Computed values

| compound | space group | case | method | remark | result |
|---|---|---|---|---|---|
| YCoSi | P4/nmm | - | r2SCAN | - | lattice constant a 3.877 Å; lattice constant c 6.998 Å |
| Cu₂HgGeS₂Te₂ | Fmm2 | (110) slab, film thickness 11.6 Å | PBEsol | - | mean distance to the nearest neighbour 2.328 Å; distance between the film's outermost nuclei 11.36 Å; shortest distance between two atoms 2.120 Å |
| ScZr₉In₂ | P4/mmm | neutral Zr_In center, supercell size: 24 atoms, reference: pure elements | HSE06 | doubtful: it includes the strain energy of another functional's geometry | formation energy 1.70 eV |
| In₅As₃Sb₂ | C2/m | (100) slab, film thickness 9.3 Å | HISS+SOC | doubtful: it includes the strain energy of another functional's geometry | surface energy 0.45 J/m² |
| Ca2Au2Cu | Immm | - | PBEsol | - | density of states within about 0.2 eV of the Fermi level 0.410 states/eV per atom |
| Co₃Cu₂ | Cm | neutral Nᵢ center, cell size N_atoms = 30 | r²SCAN+rVV10 | doubtful | net spin moment of the cell 32.15 μB |
| Pd₉AuSn₂ | P4/mmm | neutral V_Pd center (site 2 of 4), supercell size: 24 atoms, reference: pure elements | PBEsol | - | formation energy 1.15 eV |
| K₂Cd₂F₂BrCl₃ | Pm | - | SevenNet-0+D3(BJ) (machine-learned potential) | - | formation energy -1.86 eV per atom |
| theta-aluminum(III) oxide | - | Rh_Al center (6-fold site), 1/24 substitution | PBEsol | - | substitution energy 6.26 eV |
| BaPt₄In₆ | I4̄2m | (001) slab, film thickness 10.0 Å | r2SCAN | - | work function 4.10 eV |
| Sc₃Pt₃CuGe₂ | P6̄2m | (101̄0) slab, film thickness 5.7 Å | HSE06 | doubtful: it includes the strain energy of another functional's geometry | surface energy 1.89 J/m² |
| M-type lutetium orthotantalate | - | Fe_Ta center, 1/4 substitution | AM05 | doubtful: it includes the strain energy of another functional's geometry | substitution energy 7.42 eV |
| Pb2CdSe3 | P-3m1 | neutral Cd interstitial, 24-atom cell, from the pure elements | PET-OMat-S (machine-learned potential) | - | formation energy 1.81 eV |
| RuFeSi | Cmcm | (100) surface, 7.6 Å film | rVV10+SOC | - | work function 5.26 eV |
| CoGeTe | Pbca | neutral Te-on-Ge antisite, 24-atom cell, from the pure elements | LDA | doubtful: it includes the strain energy of another functional's geometry | formation energy 0.90 eV |
| Co₅Pd₃ | R3m | - | MEAM (force field) | - | volume 12.6 Å³ per atom |